First-principles data

When neutral hydrogen at an interstitial site in BaAu$_2$O$_2$ (space group #141) (supercell of 30 atoms) is calculated with DFT (LDA) (remark: doubtful), the net spin moment of the cell is 0.353 μB and the largest spin moment on one atom is 0.075 μB.
We ran MS1 on substitutional zirconium on the niobium site in double perovskite Sr$_2$AlNbO$_6$ (substitution level 1/4) (remark: doubtful) and found that its net spin moment of the cell is 0.331 μB and its largest spin moment on one atom is 0.028 μB.